Calculated properties

Crystal  Space group  Theory  Average phonon frequency of the Pt atoms [cm⁻¹]  Average phonon frequency of the In atoms [cm⁻¹]  Average phonon frequency of the Ge atoms [cm⁻¹]  Average phonon frequency of the O atoms [cm⁻¹]
In6PtGe2O9  Fm-3m  r2SCAN  137  138  300  425